PBEsol gives tetragonal Co1 Sn2 (100) [I4/mcm, #140] (6.3 Å film) a work function Φ of 4.18 eV.
vdW-DF3-opt1 gives the (001) surface of Rh5CuAl6 [Immm] (19.1 Å film) a work function Φ of 4.92 eV.
v2-sregTM predicts that a 2D form of rhombohedral Se1 Sn2 Te2 [R-3m, #166] (1 layer) has a work function Φ of 4.83 eV.
PBEsol gives a slab model of the (0001) surface of Pt3 Zn2 (about 11 Å thick ({111} on the underlying cubic axes)) a work function Φ of 5.25 eV.
HISS+SOC gives tetragonal Cu1 Ni1 Si2 Zr1 (100) [I-4m2, #119] (3.7 Å film) a work function Φ of 3.97 eV.
WC gives the (110) surface of Ir3InAl2 [P4/mmm] (10.5 Å film) a work function Φ of 4.95 eV.
HISS predicts that a (010) film of Pt5In (about 8 Å thick ({110} on the underlying cubic axes), with Au for the outermost Pt) has a work function Φ of 4.97 eV.
PBEsol predicts that orthorhombic Co2 Ni3 Pd2 (100) [Imm2, #44] (6.4 Å film) has a work function Φ of 4.58 eV.